| Compound | Space group | Case | Functional | Theoretical E_gap [eV] |
|---|---|---|---|---|
| La₂NiSn₄(110) surface | Amm2 | 4.8 Å thick film | HSE06 | 0.00 |